Calculated properties

According to AM05, Ba2SnTeS6 (space group Pmn21) (remark: doubtful) has an electron band mass of 0.64 m0.

According to r2SCAN meta-GGA, GaGeKO4 (space group I-4) (-2% uniaxial strain along [110]) has an electron band mass of 0.52 m0.

According to rMS-RPBEl, C5H5NO3S (space group P2_1/c) (at 1.5 GPa) has an electron band mass of 2.09 m0.

According to DFT (PBEsol), Ruddlesden-Popper O4Sr2Ti (remark: doubtful) has an electron band mass of 0.59 m0.